Calculated properties

Within PBEsol on r²SCAN geometries, the recoil ejection of Al from the surface of (111) surface of aluminum, initially bare, with 7.3 oxygen atoms added per square nanometer (0 K, 0.83 nm² cell, Al kicked outward along the normal, 8 Al-Al and 2 Al-O bonds to the surface, 0.70 Å below the topmost atom) (remark: the same calculation in r2SCAN missed its lab check on differences between elements' cohesive energies) is found to have a frozen-atom removal energy (to take neutral Al far away with every atom frozen) of 6.33 eV.
a 6-layer stack of WSe2 in AbA BcB CaC BcB AbA BcB stacking (sites lettered from the bottom, anions in capitals) was studied in HSE06 on r²SCAN+rVV10 geometries (remark: not checked against measurements), where its valence band maximum relative to the vacuum above (at Γ) equals -5.214 eV, its share of the valence band maximum on layer 1 from the bottom equals 3 %, its share of the valence band maximum on layer 2 from the bottom equals 21 %, its share of the valence band maximum on layer 3 from the bottom equals 39 %, its share of the valence band maximum on layer 4 from the bottom equals 27 % and its share of the valence band maximum on layer 5 from the bottom equals 9 %.
Within ωB97M-V//r²SCAN+rVV10, the ligand transfer F* + SOCl2 → Cl* + SOFCl, which hands Cl to the added Zr atom (originally bonded to 6 F) on β-ZrF4(100) with one added ZrF4 unit (1.54 nm² cell) (remark: r2SCAN+rVV10 missed its lab check on barriers; a higher saddle may lie on the way; the barrier may be largely the molecule's release from another site) is found to have an activation barrier (from the adsorbed state) of 1.38 eV, a transition-state energy (relative to the separated reactants) of 0.27 eV, a reverse barrier (from the adsorbed products) of 0.51 eV and an overall barrier (largest rise from any state to a later one, desorption included) of 1.38 eV.
N on O's site next to interstitial H in alpha-SnO in P4/nmm (charge 0, C1 but nearly Cs symmetry, local vibrational mode: the highest of 4, mainly a stretch of N-H) was studied in r2SCAN, where its harmonic wavenumber equals 3298 cm-1, its harmonic wavenumber (D in place of the defect's H) equals 2409 cm-1 and its harmonic wavenumber (¹⁵N in place of ¹⁴N at the defect's N) equals 3291 cm-1.
Ga-site Ti in zinc blende GaAs (charge 0, spin 1/2, about D2d symmetry, nucleus: Ga with 4 As at 2.45 to 2.46 Å, 4.04 Å from the atom with the most spin, mean of 8 alike) was studied in HSE06, where its net spin on the atom (in its Voronoi cell) equals 0.006 electrons, its net s spin on the atom (in its PAW sphere) equals 0.003 electrons and its net p spin on the atom (in its PAW sphere) equals 0.004 electrons.
substitutional Mn at a site 5.4 Å below the Cu(100) surface was studied in rev-vdW-DF2, where its height of Mn above the clean surface's top atoms equals -5.34 Å, its displacement of Mn from the lattice site equals 0.02 Å, its distance from Mn to the nearest Cu equals 2.56 Å, its Bader charge of Mn equals 0.53 e, its change in the slab's magnetic moment equals 3.8 μB and its largest displacement of a host atom equals 0.07 Å.
the aqueous reaction of HF with Si(NH2)2(OH)–NHSiH3 (a molecular model of silicon nitride) to cleave the Si–N linkage (microsolvated by 6 extra waters, 1 mol/L etchant, associative route) was studied in r²SCAN-D4/SMD//B3LYP-D4 (remark: this method missed its lab check), where its Gibbs energy of the reactant complex relative to the separated reactants (25 °C) equals -15.3 kJ/mol, its Gibbs energy of the first transition state relative to the separated reactants (Si-O forms, 25 °C) equals 9.9 kJ/mol, its Gibbs energy of the first intermediate relative to the separated reactants (adduct, 25 °C) equals -8.6 kJ/mol, its Gibbs energy of the second transition state relative to the separated reactants (H transfer, 25 °C) equals -12.1 kJ/mol, its Gibbs energy of the second intermediate relative to the separated reactants (adduct, 25 °C) equals -17.2 kJ/mol and its Gibbs energy of the third transition state relative to the separated reactants (H transfer, 25 °C) equals -14.0 kJ/mol.
Within PBEsol, W at the coincidence interface of Ir(111) with TiN(001) (one solute atom per 1.02 nm², matched at 16:11 surface cells, rotated by 4.3°, TiN strained by 3.6% and 0.3%) (remark: not checked against measurements; an idealized interface, with no sites tried inside the TiN) is found to have a segregation energy from a substitutional site in bulk Ir (negative if bound) (most stable site) of -0.16 eV.